First-principles data

crystal  symmetry  case  measured  theory  remark  ionisation energy [eV]
Os2P2NCl  Pc  (010) surface, 5.6 Å film  -  RPBE  -  4.65
(11-20) InGaMgO4 surface  R3m  8.4 Å thick  -  DFT-PBE  -  6.05
(010) beta-NaAlO2 surface  -  3.5 Å thick  -  DFT-PBEsol  -  5.36
(11-20) ordered Ga0.2Al0.8As0.8Sb0.2 surface  R3m  4.1 Å thick  -  DFT-PBE  -  5.44
(010) α-PbF2 surface  Pnma  7.7 Å thick  -  DFT-r2SCAN  -  6.91
AgCrP2Se6  C2  sheet, 1 layer  -  DFT-r2SCAN  -  5.68
(001) NaCl-type BaSe surface  -  16.7 Å thick  BaSe (cubic, Fm-3m): ionisation energy 4.7 eV (298 K, photoelectric threshold)  PBE0@PBE  -  5.24
(11-20) CdMnTe2 surface  R3m  9.2 Å thick  -  vdW-DF2  not the ground state  4.82